{"compound": "tetragonal yttrium iron silicide YFeSi", "space_group": "P4/nmm", "method": "r²SCAN", "mass density [g/cm³]": 5.23, "signed distance to the hull of all other phases (positive above) [meV per atom]": 55, "DOS at the Fermi level [per eV per atom]": 0.69}
{"compound": "CaTlPbBi", "space_group": "Pmmm", "method": "r2SCAN+rVV10", "mass density [g/cm³]": 9.36, "cohesive energy per atom [eV/atom]": 3.00, "DOS at the Fermi level [per eV per atom]": 0.36}
{"compound": "ICl", "space_group": "P4/mnc", "system": "no spin", "method": "r2SCAN+D4", "mass density [g/cm³]": 3.65, "experimental value": "ICl (β, P21/c): density = 3.66 g/cm³ (273 K)"}
{"compound": "monoclinic mercury oxide HgO", "space_group": "C2/c", "method": "r2SCAN+rVV10", "mass density [g/cm³]": 11.20, "signed distance to the hull of all other phases (positive above) [meV per atom]": -413, "cohesive energy per atom [eV/atom]": 2.24, "experimental value": "HgO (Pnma): density = 11.3 g/cm³; HgO (rhombic, Pnma): cohesive energy = 2.0619 eV per atom (0 K)"}
{"compound": "tetragonal samarium gold arsenide SmAuAs2", "space_group": "P4/nmm", "method": "r2SCAN+rVV10", "mass density [g/cm³]": 9.93, "signed distance to the hull of all other phases (positive above) [meV per atom]": 40, "DOS at the Fermi level [per eV per atom]": 0.19}
{"compound": "Na2Au", "space_group": "I4/mmm", "method": "PBE", "mass density [g/cm³]": 5.50, "signed distance to the hull of all other phases (positive above) [meV per atom]": 58, "cohesive energy per atom [eV/atom]": 1.96, "DOS at the Fermi level [per eV per atom]": 0.30}
{"compound": "Y3Ir2Ge3", "space_group": "Cmcm", "method": "r²SCAN", "mass density [g/cm³]": 8.96, "signed distance to the hull of all other phases (positive above) [meV per atom]": 0, "cohesive energy per atom [eV/atom]": 5.80, "DOS at the Fermi level [per eV per atom]": 0.38}
{"compound": "trigonal lithium manganese phosphide Li2MnP2", "space_group": "P-3m1", "method": "r²SCAN", "mass density [g/cm³]": 2.89, "signed distance to the hull of all other phases (positive above) [meV per atom]": 161, "cohesive energy per atom [eV/atom]": 3.17, "DOS at the Fermi level [per eV per atom]": 0.18}